Computed values

formula; system; method; remark; mixing energy relative to isostructural Al2TeSe and Ga2TeSe sheets [meV/atom]
AlGa5Se3Te3; ultrathin sheet; HSEsol; doubtful: it includes the strain energy of another functional's geometry; 7.554